Simulation summary

The ligand transfer F* + AlCl(CH3)2 → CH3* + AlFCl(CH3), which hands CH3 to the added Al atom (originally bonded to 5 F) on α-AlF3(01-12) plus one AlF3 unit (surface unit cell of 1.92 nm²) was studied in rev-vdW-DF2//r2SCAN+rVV10 (remark: r2SCAN+rVV10 missed its lab check on barriers; a higher saddle may lie on the way; a more strongly bound state lies off this path; the barrier may be largely the molecule's release from another site), where its overall activation barrier including product desorption (maximum energy increase from any state to a subsequent one) equals 1.81 eV.
Within ωB97M-V//r2SCAN+rVV10, the reaction O-H* + Zn(acac)2 → O-Zn(acac)* + Hacac (first ligand exchange) on hydroxylated wurtzite ZnO(0001) with 5.6 bridging OH/nm² (surface cell area 1.08 nm²) (remark: r2SCAN+rVV10 missed its lab check on barriers; the polar slab has an unscreened field) is found to have an effective energy barrier including the desorption step (largest climb from any state to any later state) of 2.18 eV.